First-principles data

Be<sub>2</sub>Si<sub>2</sub>As<sub>3</sub>P (C2) by strained cells' stresses (r2SCAN) => longitudinal elastic modulus (AMSET input) 174 GPa
CuHg<sub>3</sub>O<sub>4</sub> (C2/c) by r2SCAN+U (remark: without scattering by spins) => lattice thermal conductivity along the a axis at room temperature from the Boltzmann transport equation with r2SCAN+U 2.10 W m-1 K-1, r2SCAN+U phonon thermal conductivity in the b direction at room temperature from the Boltzmann transport equation 1.68 W m-1 K-1, r²SCAN+U Boltzmann transport lattice thermal conductivity κ<sub>lat</sub> along [001] at room temperature 4.30 W m-1 K-1, lattice thermal conductivity along the most conductive direction at room temperature (BTE, r2SCAN+U) 4.37 W m-1 K-1, r2SCAN+U BTE mean phonon thermal conductivity at room temperature neglecting phonon-isotope scattering 2.71 W m-1 K-1